At the r²SCAN level, the (0001) surface of LuFe2CrO6 (R3) shows a surface energy of 1.31 J/m2.
According to r²SCAN, the Cr2 H5 Mn3 (01-11) surface (P-3m1) has a surface energy of 1.13 J/m2.
At the r2SCAN+rVV10 level, the Br10 Co1 Er6 (010) surface (P-1) shows a surface energy of 0.21 J/m2.
According to r²SCAN, the Hf1 N1 (10-11) surface (P63/mmc) has a surface energy of 2.33 J/m2.
At the r²SCAN level, the C1 Mn4 Mo1 Os1 Zn2 (010) surface (Pmmm) shows a surface energy of 2.03 J/m2.
According to r²SCAN, the B2 Ca1 O4 (001) surface (Pbcn) has a surface energy of 0.44 J/m2.
At the r2SCAN+D4 level, the (201) surface of LiCdBi (Pnma) shows a surface energy of 0.36 J/m2.
At the r²SCAN level, the Al1 Li2 Pt5 (201) surface (Pbam) shows a surface energy of 1.51 J/m2.
At the r²SCAN level, the (132) surface of ZnMn4O5 (I-4) shows a surface energy of 1.09 J/m2.
According to r2SCAN+rVV10, the Ag1 Ga1 S4 Zn2 (100) surface (Pmn21) has a surface energy of 0.60 J/m2.
According to r²SCAN, the (0001) surface of Hf2TiNi9 (R-3m) (no spin) has a surface energy of 2.32 J/m2.
At the r2SCAN+rVV10 level, the (11-1) surface of Na4MgWO6 (C2/c) (remark: may be polar) shows a surface energy of 1.18 J/m2.
According to r²SCAN, the Mn4 Ni1 Pt3 (213) surface (I4/mmm) has a surface energy of 2.07 J/m2.
At the r²SCAN level, the (112) surface of Ba8Mn8O21 (C2) (remark: may be polar) shows a surface energy of 1.09 J/m2.
At the r2SCAN+rVV10 level, the Fr1 Hg1 Sb1 (0001) surface (P63/mmc) shows a surface energy of 0.38 J/m2.
At the r2SCAN+rVV10 level, the Bi1 Se2 Tl1 (10-17) surface (R-3m) shows a surface energy of 0.39 J/m2.
At the r2SCAN+U level, the Ag1 F14 Fe4 (100) surface (P21/m) shows a surface energy of 0.20 J/m2.
According to r²SCAN, the Fe2 Mn1 Sn1 (001) surface (Cmcm) has a surface energy of 1.38 J/m2.
At the PBEsol level, the (20-21) surface of NbMn2AlC2 (P63/mmc) shows a surface energy of 2.20 J/m2.
According to r²SCAN, the Mo4 Nb2 W3 (11-20) surface (P-3m1) has a surface energy of 3.11 J/m2.
At the PBEsol level, the ordered Zr0.25Ti0.75Mn2 (11-21) surface (P3m1) (without spin polarization) shows a surface energy of 3.21 J/m2.
At the r2SCAN+rVV10 level, the S7 Sb4 Te1 Tl4 (01-2) surface (P1) shows a surface energy of 0.27 J/m2.
At the r²SCAN level, the Cr1 Cs8 F1 N9 O5 (010) surface (C2) (without spin polarization) shows a surface energy of 0.12 J/m2.
At the r²SCAN level, the (110) surface of Rh2RuO6 (P42/mnm) shows a surface energy of 1.40 J/m2.
According to r²SCAN, the Hg1 I4 Li2 Zn1 (211) surface (I-42m) has a surface energy of 0.02 J/m2.
At the r2SCAN+rVV10 level, the (40-1) surface of LiAlV2S6 (C2) (remark: perhaps lowered by a distortion) shows a surface energy of 0.28 J/m2.
At the r²SCAN level, the Hf1 O6 Pb2 Re1 (20-1) surface (C2/m) shows a surface energy of 1.04 J/m2.
At the r²SCAN level, the Al1 Ba1 O6 Sr1 Ta1 (100) surface (F-43m) shows a surface energy of 1.33 J/m2.
According to r2SCAN+rVV10, the Te3 Ti1 (10-2) surface (P21/m) has a surface energy of 0.26 J/m2.
According to r²SCAN, the (11-22) surface of LaGaAl (P-6m2) has a surface energy of 1.15 J/m2.
At the r²SCAN level, the Ge3 N4 (001) surface (Imma) (remark: may be polar) shows a surface energy of 1.62 J/m2.
According to r²SCAN, the N1 W1 (20-21) surface (P63mc) has a surface energy of 1.99 J/m2.